Al2Zn6Ba in #123
functional: r²SCAN
perceptual lightness L*: 85
redness (a*): -1
CIELAB b*: -5
chroma C*: 5

Pd6AuAs in C2/m
functional: r²SCAN
N_4d(E_F) of Pd in states/(eV·Pd atom): 0.49
N_5d(E_F) of Au in states/(eV·Au atom): 0.14
N_4s(E_F) of As in states/(eV·As atom): 0.11
N_4p(E_F) of As in states/(eV·As atom): 0.36